## monoclinic HgMg2Se4Zn (space group #8)
SevenNet-l3i5+D3(BJ) (machine-learned potential) results
volume: 26 Å³ per atom

## hexagonal MoNbSe4 (space group #187), point defect W_{Mo}, 1 in 4
r²SCAN+D3(BJ) results
substitution energy: 0.4 eV